At the r2SCAN meta-GGA level, cleavage through a sheet of Fe on Rh sites in the (111) plane of Rh in Fm-3m (1 Fe per 4 primitive in-plane unit cells (planar density 4.0 × 10¹⁴ cm⁻²), electrically neutral cell, fracture plane between layers 2.19 Å apart, Fe inside the crystal before fracture) (remark: r2SCAN probably overstates the clean faces' magnetism) shows a Fe Bader charge of 0.80 e, a shortest Fe-Rh interatomic distance of 2.671 Å, a Fe site moment, m(Fe) of 3.42 μB and an expansion perpendicular to the sheet of 0.01 Å.